DFT results

When murdochite-type Ni6MnO8 (start: r²SCAN+U) is calculated with G₀W₀@r2SCAN+U, the bandgap from one-shot GW on top of r2SCAN+U is 3.43 eV, the minimum direct quasiparticle gap within a single spin channel (G_0W_0, r²SCAN+U starting point) is 3.60 eV, the conduction-band-edge exchange splitting Δex (G₀W₀/r²SCAN+U) is 0.63 eV and the valence band edge spin splitting (G0W0 on r2SCAN+U) is 0.06 eV.